Simulation summary

r2SCAN with HSE06 band edges predicts that a Ru substitutional on B (Ru_B) in cubic boron arsenide has a highest stable charge state of 1 e and a q_min (lowest stable charge state) of -1 e.

r2SCAN with HSE06 band edges gives a P substitutional on Zn (P_Zn) in wurtzite zinc oxide [P63mc] (remark: a further charge may be stable) a highest stable charge state of 3 e and a q_min (lowest stable charge state) of 2 e.

DFT-HSE06 predicts that interstitial As in α-Ga2O3 [R-3c] (remark: a lower state may be missing; the guest may have taken a host atom's site; this method missed its lab check) has a highest stable charge state of 5 e.

r2SCAN with HSE06 band edges gives a vanadium substitutional on Y in cubic yttria (on the 24d site with 6 O neighbours at a mean 2.28 Å) (remark: a further charge may be stable; this method missed its lab check) a highest stable charge state of 2 e and a q_min (lowest stable charge state) of -1 e.

DD-RSH-CAM predicts that the Pt interstitial (Pt_i) in wurtzite aluminum nitride (remark: a lower state may be missing; a further charge may be stable; this method missed its lab check) has a highest stable charge state of 4 e and a q_min (lowest stable charge state) of -2 e.

r2SCAN with HSE06 band edges gives interstitial Cr in monoclinic ZrO2 [P21/c] (remark: a lower state may be missing; the carriers may be the host's own; a charge may not be stable) a highest stable charge state of 5 e.

DFT-HSE06 predicts that W on Ga's site in CuAu-ordered GaAlAs2 [P-4m2] (an ordered alloy) has a highest stable charge state of 1 e.

DFT-HSE06 predicts that interstitial W in ZrSiO4 [I41/amd] (remark: a lower state may be missing; this method missed its lab check) has a highest stable charge state of 6 e.

DFT-HSE06 gives a Bi substitutional on Ti (Bi_Ti) in anatase titanium dioxide [I41/amd] (remark: this method missed its lab check) a highest stable charge state of 1 e and a q_min (lowest stable charge state) of -1 e.

DFT-HSE06 predicts that the Ru interstitial (Ru_i) in h-boron nitride [P63/mmc] (remark: a lower state may be missing; this method missed its lab check) has a highest stable charge state of 2 e and a q_min (lowest stable charge state) of -2 e.

dielectric-dependent range-separated hybrid r2SCAN predicts that an adatom of Ti on the S face of free-standing Janus 2H-MoSSe monolayer has a most positive stable charge state of 2 e and a q_min (stable charge states) of 0.00 e.

DFT-HSE06 predicts that As on W's site in 2H-WSe2 [P63/mmc] (remark: a further charge may be stable; this method missed its lab check) has a highest stable charge state of 0.00 e.

r2SCAN with HSE06 band edges gives a Nb substitutional on Ti (Nb_Ti) in cubic STO (remark: a further charge may be stable; this method missed its lab check) a highest stable charge state of 1 e and a q_min (lowest stable charge state) of 0.00 e.

r2SCAN+rVV10 with HSE06 band edges gives a P substitutional on Se (P_Se) in 2H-molybdenum diselenide (remark: this method missed its lab check) a highest stable charge state of 0.00 e and a q_min (lowest stable charge state) of -1 e.

DD-RSH-CAM predicts that vanadium (V, which isn't a vacancy) on C's site in 3C-SiC [F-43m] (remark: a further charge may be stable; this method missed its lab check) has a highest stable charge state of 3 e and a q_min (lowest stable charge state) of 0.00 e.

r2SCAN+rVV10 with HSE06 band edges predicts that a Si substitutional on As (Si_As) in monoclinic arsenic tritelluride (on the 4i site with 6 Te neighbours at a mean 2.87 Å) (remark: this method missed its lab check) has a highest stable charge state of 1 e and a q_min (lowest stable charge state) of -1 e.

r2SCAN with HSE06 band edges predicts that a S substitutional on O (S_O) in rhombohedral PZT 50/50 (Pb2ZrTiO6) [R3m] (on the 9b site with 1 Ti + 1 Zr neighbours at a mean 2.05 Å) (remark: a further charge may be stable) has a highest stable charge state of 6 e and a q_min (lowest stable charge state) of 0.00 e.

r2SCAN+rVV10 with HSE06 band edges predicts that Sn on In's site in zinc-blende InAs [F-43m] (remark: this method missed its lab check) has a highest stable charge state of 1 e and a q_min (lowest stable charge state) of 0.00 e.

DD-RSH-CAM predicts that the Au interstitial (Au_i) in diamond cubic silicon [Fd-3m] (remark: a lower state may be missing; this method missed its lab check) has a highest stable charge state of 1 e and a q_min (lowest stable charge state) of 0.00 e.

DD-RSH-CAM gives a Ni substitutional on Li (Ni_Li) in ferroelectric lithium niobate [R3c] (remark: a further charge may be stable; this method missed its lab check) a highest stable charge state of 3 e and a q_min (lowest stable charge state) of -1 e.

DFT-HSE06 gives Y on Ta's site in ferroelectric LiTaO3 [R3c] a highest stable charge state of 4 e and a q_min (lowest stable charge state) of -2 e.

DD-RSH-CAM predicts that the W interstitial (W_i) in monoclinic ordered In0.125Al0.875N [Cm] (an ordered alloy) (remark: a lower state may be missing; a further charge may be stable; this method missed its lab check) has a highest stable charge state of 6 e and a q_min (lowest stable charge state) of 0.00 e.

DD-RSH-CAM gives the Ta interstitial (Ta_i) in corundum (aluminum oxide) (remark: a lower state may be missing; the guest may have taken a host atom's site; a further charge may be stable; this method missed its lab check) a highest stable charge state of 5 e.

DFT-HSE06 predicts that the W interstitial (W_i) in sphalerite zinc telluride (remark: a lower state may be missing; a charge may not be stable; this method missed its lab check) has a highest stable charge state of 3 e and a q_min (lowest stable charge state) of -2 e.

r2SCAN with HSE06 band edges predicts that interstitial F in HfZrO4 [P21] (an ordered alloy) (remark: a lower state may be missing; the guest may have taken a host atom's site; a charge may not be stable; the carriers may be the host's own) has a highest stable charge state of 3 e.

DD-RSH-CAM predicts that substitutional As (As_Te) in trigonal tellurium (remark: this method missed its lab check) has a highest stable charge state of 0.00 e and a q_min (lowest stable charge state) of -1 e.

r2SCAN+rVV10 with HSE06 band edges gives a Ti substitutional on Mo (Ti_Mo) in hexagonal molybdenum ditelluride (remark: a further charge may be stable; this method missed its lab check) a highest stable charge state of 0.00 e and a q_min (lowest stable charge state) of -2 e.

DD-RSH-CAM predicts that a Cu substitutional on Ga (Cu_Ga) in zinc-blende gallium arsenide (remark: a further charge may be stable; this method missed its lab check) has a highest stable charge state of 0.00 e and a q_min (lowest stable charge state) of -2 e.

r2SCAN with HSE06 band edges gives a Fe substitutional on Si (Fe_Si) in zinc-blende Ge0.5Si0.5 (remark: a further charge may be stable; this method missed its lab check) a highest stable charge state of 0.00 e.

DFT-HSE06 predicts that the O interstitial (O_i) in orthorhombic tantalum(V) nitride (remark: a further charge may be stable; a lower state may be missing; this method missed its lab check) has a highest stable charge state of 0.00 e and a q_min (lowest stable charge state) of -2 e.

r2SCAN with HSE06 band edges gives a Si substitutional on Pb (Si_Pb) in tetragonal PTO a highest stable charge state of 2 e.

DD-RSH-CAM predicts that a Ge substitutional on Sb (Ge_Sb) in zinc-blende indium antimonide (remark: this method missed its lab check) has a highest stable charge state of 0.00 e and a q_min (lowest stable charge state) of -1 e.